crystal; symmetry; theory; result
Hf2SnPtTe8; P3m1; rVV10; "density of states within about 0.4 eV of the Fermi level 0.379 states/eV per atom; shear modulus (Hill average) 15.57 GPa; Young's modulus (Hill average) 40.62 GPa; elastic constant C11 77.00 GPa; elastic constant C12 27.40 GPa; elastic constant C13 19.23 GPa"
BaIrZnIn; R3m; DFT (PBEsol); bulk modulus 58 GPa